First-principles data

| crystal | space group | case | functional | remark | result |
|---|---|---|---|---|---|
| CaY4GaS4 | I4/m | (310) surface | r²SCAN | on (310), N next to Y, H to Ca, Ga and Y | energy of dissociatively adsorbed NH$_3$ with adjacent fragments, using the r²SCAN functional -0.97 eV |
| Fe$_3$B$_2$ | P4/mbm | (111) facet | r²SCAN | - | γ$_{surf}$ 2.89 J/m2 |
| Li$_2$Sn$_3$O$_7$ | P$\bar{1}$ | - | r²SCAN+rVV10 | - | magnetic moment 0.00 μ_B/atom |
| Li$_4$BaAl$_6$O$_{12}$ | I$\bar{4}$3m | - | r²SCAN | - | formation energy per atom -2.86 eV/atom |
| CaAlB3O7 | Cmme | - | r²SCAN | - | electronic dielectric permittivity ε$_{el}$ (r2SCAN meta-GGA) 3.00 |
| Mg$_5$Cr$_7$O$_{16}$ | C222$_1$ | - | r²SCAN+U | - | shear modulus G 79 GPa; modulus of elasticity in tension 208 GPa |
| AgB$_3$O$_5$ | P2$_1$2$_1$2$_1$ | - | DD-r²SCANH with spin-orbit coupling | - | calculated energy gap 7.10 eV |
| Hf$_2$Se$_3$ | P6$_3$/mmc | - | r²SCAN+rVV10 | - | formation energy per atom -1.37 eV/atom |
| WRh | Pmma | - | r²SCAN, from the Fermi surface | - | ⟨ω$_p$⟩ 6.73 eV |
| Nb$_3$B$_2$ | P4/mbm | O in an interstitial position ($\mathrm{O_{i}}$) | MS2 | - | ΔM$_{tot}$ of the cell on adding one O atom 0.00 μB |
| NiMoPS2(0001) surface | P3m1, trigonal | slab: large | RPBE | - | RPBE adsorption energy of CH$_3$ 0.96 eV |
| B$_2$AsP | Pmc2$_1$ | - | HSE | - | calculated lowest direct bandgap 1.77 eV; calculated SOC-corrected band gap 1.47 eV |